rVV10 predicts that ordered Hg0.5Cd0.5Te (No. 156) (lattice parameters set to PbCdTe2 values) has an average nearest-neighbor distance of 2.838 angstrom and an average of the 3 shortest interatomic distances from the Hg site of 2.839 angstrom. DFT-PBEsol gives Zr2Ta2Cu (No. 139) a room-temperature resistivity of 38 micro-ohm cm. MACE-MPA-0+D3(BJ) (machine-learned potential) gives MgTe (R-3m) (+1% biaxial strain in the (0001) plane, other dimensions held) (remark: without LO-TO splitting) a highest Γ-point phonon frequency of 247 cm-1. DFT (LDA) gives HfZrAg (I4mm) a volume per atom of 20 Å3/atom. DFT (r2SCAN) predicts that ordered Ta0.5Nb0.5B2 (No. 47) (superlattice with 1/1 periodicity) has a room-temperature resistivity of 12 micro-ohm cm. PET-OMat-S (machine-learned potential) predicts that InAl4N2P3 (No. 160) (remark: without LO-TO splitting) has a highest Γ-point phonon frequency of 708 cm-1. rVV10 predicts that TaBS (No. 166) (remark: without LO-TO splitting) has a highest Γ-point phonon frequency of 666 cm-1. hybrid DFT (HSE06) gives ordered AlP0.6As0.4 (No. 44) (at 1 GPa) a volume per atom of 21 Å3/atom. SevenNet-0 (machine-learned potential) predicts that Sc4N3 (No. 139) has a volume per atom of 13 Å3/atom. DFT (r2SCAN) predicts that RaBi2O6 (No. 162) has a ρ of 7.522 g/cm3, an average nearest-neighbor distance of 2.193 angstrom, a lattice parameter a of 5.623 angstrom, a unit-cell edge length c of 5.965 angstrom and an average of the 6 shortest interatomic distances from the Bi site of 2.116 angstrom. DFT (r2SCAN) predicts that Fe4Si3Ge (Im-3m) has a ρ of 7.505 g/cm3, an average nearest-neighbor distance of 2.391 angstrom, a lattice parameter a of 5.521 angstrom, an average distance from Si to its 8 nearest neighbors of 2.391 angstrom and an average distance from Ge to its 8 nearest neighbors of 2.391 angstrom. DFT (r2SCAN) gives HfTiZnIn (P4mm) (remark: without LO-TO splitting) a highest Γ-point phonon frequency of 225 cm-1. SG4 gives NiGe2 (Pnnm) a volume per atom of 15 Å3/atom. hybrid DFT (HSE06) predicts that Ti3ZnAl2 (No. 123) has an elastic stiffness c33 of 191.5 GPa, an elastic stiffness c44 of 113.4 GPa, a νH of 0.219, a polycrystalline longitudinal sound velocity of 7.020 km/s, a speed of sound (shear waves, polycrystal) of 4.212 km/s and an elastic Debye temperature θD of 552.4 K. DFT-PBEsol predicts that HfPdNiAl (No. 186) (remark: without LO-TO splitting) has a highest Γ-point phonon frequency of 342 cm-1. DFT (LDA) gives Ge3Se4O2 (P1) an effective mass of electrons of 0.33 m_0.